compound	space group	system	measured	method	computed band gap [eV]
triclinic C18H12Br4	P-1, No. 2	-	-	HSE06+D3(BJ)	2.08
rhombohedral ZnZrO3	R3c, No. 161	-	-	DFT-HSE06	5.54
rhombohedral ordered Ge0.5Si0.5C	R3m, No. 160	-	-	DFT-r2SCAN	0.00
1T-NbSe2	-	+2.4% uniaxial strain along [1-100]	unstrained NbSe2 (P63/mmc): band gap = 0 eV (a metal, no gap)	HSE06+D3(BJ)	0.00